{"compound": "CdCN2 (cadmium carbodiimide)", "space_group": "R-3m", "method": "r2SCAN meta-GGA", "average κ_L at 300 K [W/m·K]": 7.759, "κ_L (⊥ c, 300 K) [W/m·K]": 6.593, "κ_ph ∥ c at 300 K [W/m·K]": 10.09, "orientation-averaged phonon thermal conductivity at 300 K for isotopically pure material [W/m·K]": 7.832}